Computed values

Task: estimate the r2SCAN+U result for Li3Fe2PdF12 [Cmm2] (remark: the magnetic order is undecided).
Answer: largest site-resolved magnetic moment 4.06 μ_B, net magnetization 0.06 T and energy change from FM to the most stable non-FM ordering -50 meV per magnetic atom

Task: estimate the HSEsol result for RaAl2Se4 [C222].
Answer: calculated direct band gap 2.82 eV, volumetric mass density 4.86 g/cm³ and E_hull (compound itself excluded from the hull) 94 meV atom⁻¹

Task: estimate the the learned potential PET-OMATPES (at r2SCAN's structures) result for NiSeS [P2/m].
Answer: ML-potential formation energy E_form -0.297 eV atom⁻¹, MLIP energy relative to the mixture or to the other trial 50 meV atom⁻¹ and pressure predicted by a machine-learning interatomic potential for the DFT-relaxed cell 0.1 GPa

Task: estimate the r2SCAN result for CdNpO4 [Cmmm].
Answer: heat of formation -2.5 eV atom⁻¹

Q: What does r2SCAN give for FeCr2Se4 [Fd-3m]?
A: The heat of formation is -0.7 eV atom⁻¹.

Q: What does r2SCAN give for Ni2Mo5Se13 [P-6m2] (remark: the magnetic order is undecided)?
A: The largest site-resolved magnetic moment is 0.41 μ_B, the net magnetization is 0.03 T, the absolute value of the spin polarization at EF is 5 % and the energy change from FM to the most stable non-FM ordering is 0.0 meV per magnetic atom.

Task: estimate the r2SCAN+rVV10 result for ZrSe2I2 [C2/m].
Answer: net magnetic moment μ 0.0 μB per atom

Q: What does r2SCAN give for K5Co2S6 [C2/m]?
A: The largest site-resolved magnetic moment is 2.63 μ_B, the net magnetization is 0.00 T and the energy change from FM to the most stable non-FM ordering is -25 meV per magnetic atom.

Task: estimate the r2SCAN+rVV10 result for CsGeBr3 [Pmn21].
Answer: heat of formation -1.2 eV atom⁻¹

Task: estimate the r2SCAN+D4 result for TiSbI3Cl4 [P6_3mc].
Answer: calculated energy band gap 1.7 eV

Q: What does HSEsol give for vacancy-ordered double perovskite Cs2PtCl6?
A: The net magnetic moment μ is 0.0 μB per atom.

Task: estimate the r2SCAN+rVV10 result for ordered Ba0.5Sr0.5S2 [P4/nbm].
Answer: mean atomic volume 25 Å³/atom

Q: What does r2SCAN give for SrNi2SiP3 [P42/mmc]?
A: The net magnetic moment μ is 0.0 μB per atom.

Task: estimate the HSE06 result for Cs2PdAs2 [Cmcm].
Answer: calculated direct band gap 1.77 eV

Q: What does r2SCAN give for Na2Nb3O6 [P-62m]?
A: The mean atomic volume is 12 Å³/atom.

Q: What does r2SCANh give for NaLa3CdO6 [R-3c]?
A: The calculated energy band gap is 4.8 eV.